Formula & Case & Functional & Remark & 0 K thermochemical limit for the reaction [eV] \\
\hline
dissociative attachment process e + HfH3Cl → H + HfH2Cl⁻ in the gas phase & - & r²SCAN-D4//ωB97X-D3(BJ) & not checked against measurements & 2.46 \\
gas-phase ion-pair formation e⁻ + ZnMeI → ZnMe⁺ + I⁻ + e⁻ & - & PBE0-D3(BJ)//ωB97X-D3(BJ) & not checked against measurements & 7.80 \\
dissociative attachment process e + V(CF3)Cl3 → Cl + V(CF3)Cl2⁻ in the gas phase & - & B2GP-PLYP-D3(BJ)//ωB97X-D3(BJ) & not checked against measurements & 0.38 \\
electron-impact ion-pair formation from gas-phase SiCl2Br giving SiCl2⁺ and Br⁻ & - & r²SCAN-D4//ωB97X-D3(BJ) & not checked against measurements & 8.48 \\
gas-phase dissociative electron attachment e⁻ + HfCl(OMe)3 → Hf(OMe)3 + Cl⁻ & - & PBE0-D3(BJ)//ωB97X-D3(BJ) & not checked against measurements & 1.82 \\
the gas-phase dissociative ionization e⁻ + WFCl2 → WCl2 + F⁺ + 2 e⁻ & - & ωB97M-V//ωB97X-D3(BJ) & not checked against measurements; a ground state's spin is unsure & 23.18 \\
loss of Cl⁻ from CuCl(CO) on gas-phase electron attachment to leave neutral Cu(CO) & - & CCSD(T)//ωB97X-D3(BJ) & not checked against measurements & 1.68 \\
reaction C6F12O(g) + e⁻ → CF3CFC(O)CF2CF3⁻(g) + CF3(g) & parent molecule: perfluoro(2-methyl-3-pentanone) & r²SCAN-D4//ωB97X-D3(BJ) & not checked against measurements & -0.24 \\